Simulation summary

Q: What does DFT (r2SCAN) give for the (110) surface of NiTi2O5 (Cmcm)?
A: The surface energy is 0.78 J/m2.

Task: estimate the DFT (r2SCAN) result for tetragonal Al1 Co6 Ge1 (P4/mmm).
Answer: bulk modulus 196 GPa